| formula | space group | case | theory | remark | net magnetization [μ_B/atom] |
|---|---|---|---|---|---|
| (001)-oriented In1 O4 Ru1 surface | P2/c | thickness t = 7.8 Å | DFT-HSE06 | not the ground state | 0.3 |
| Fe6ZrGe4 | R-3m | (0001) surface, 13.1 Å film | r2SCAN+rVV10 | not the ground state | 1.5 |
| Mn2ZrWO8 | Cmmm | (100) surface, 9.7 Å film | DFT-r2SCAN | not the ground state | 0.7 |
| Ni4 Pd4 Rh1 | - | (100) thin film, slab thickness of about 8 Å, indexed in the ordered cell, Ni atoms nearest the surface replaced with Pt | BEEF-vdW | - | 0.5 |
| (11-20)-oriented Co2 Ni1 Ru1 surface | P-6m2 | thickness t = 6.4 Å | DFT-HSE06 | doubtful: the run may have ended in a false, metastable or unconverged electronic or spin state | 1.6 |
| Ga1 La2 Mn1 O6 | R-3 | - | v2-sregTM | - | 0.4 |
| Gd2Pd2In | P4/mbm | - | DFT-HSE06 | - | 2.9 |
| (110)-oriented Mn1 Ta2 W1 surface | P4/mmm | thickness t = 6.6 Å | WC | - | 0.2 |
| Cr1 Ir4 Ti8 V3 | Pm-3m | - | WC | - | 0.3 |
| (110)-oriented Co4 Fe1 surface | I4/m | thickness t = 8.8 Å | DFT-r2SCAN | - | 2.1 |
| Ni1 Pd3 | - | (0001) thin film, approximately 9 Å thick | DFT-PBEsol | - | 0.4 |
| (100)-oriented Fe4 Ni1 Pd4 surface | I4/mmm | thickness t = 8.0 Å | DFT-PBEsol | - | 1.5 |
| CoNi3Cu2 | P3m1 | (11-20) surface, 4.9 Å film | HISS | - | 0.8 |
| Br1 Nd1 O1 | P4/nmm | - | LDA (VWN) | - | 1.0 |
| CrCo5 | C2/m | (100) surface, 11.0 Å film | DFT-r2SCAN | doubtful | 1.5 |
| GdFe2B2 | I4/mmm | (100) surface, 5.4 Å film | DFT-HSE06 | - | 2.2 |
| (100)-oriented Ce1 Pd2 Si2 surface | I4/mmm | thickness t = 4.1 Å | HISS | - | 0.2 |
| (110)-oriented half-Heusler CePtBi surface | - | thickness t = 9.6 Å | DFT (LDA) | - | 0.3 |
| Al2 Cr1 Ru3 | Cmmm | - | WC | - | 0.1 |
| Fe5Co2Pt2Ni | P4mm | (110) surface, 7.6 Å film | DFT-r2SCAN | - | 2.1 |
| Ti5RhCo4 | P4/mmm | - | DFT-r2SCAN | - | 0.4 |
| SmTl | Pm-3m | (110) surface, 8.2 Å film | DFT-PBEsol | - | 3.0 |
| Al1 Ni5 | - | (010) thin film, film thickness ~11 Å, {110}-oriented with respect to the parent cubic axes | DFT-HSE06 | - | 0.5 |
| Pr1 Sn3 | - | (111) thin film, approximately 8 Å thick | DFT-PBEsol | - | 0.6 |
| Co6 Ta1 W1 | Pmm2 | - | DFT-HSE06 | - | 0.8 |
| In1 N1 Ti2 | - | (11-20) thin film, slab thickness of about 9 Å, indexed in the ordered cell, In atoms nearest the surface replaced with Sc | DFT-HSE06 | - | 0.2 |
| Ca1 O3 V1 | - | (100) thin film, thickness ≈ 8 Å, Se substituted for the outermost O | HSE12s | - | 0.2 |
| ZrNbMn4 | P-3m1 | - | r2SCAN+rVV10 | - | 1.7 |
| Ag1 Co5 Cu2 Ni4 | Cm | - | DFT-PBEsol | - | 0.9 |
| Co1 Ir2 | - | (110) thin film, film thickness ~9 Å, {100}-oriented with respect to the parent cubic axes | WC | - | 0.3 |
| (001)-oriented Fe4 Pd3 Pt2 surface | C2/m | thickness t = 15.3 Å | DFT (LDA) | - | 1.5 |
| S2 Se2 V1 Zr1 | P2/m | 2D sheet, 1-layer slab | DFT (LDA) | - | 0.2 |